DFT results

We ran DFT (r2SCAN) on B1 N1 Zr2 (010) (space group Cmcm) and found that its surface energy σ is 1.5 J m-2.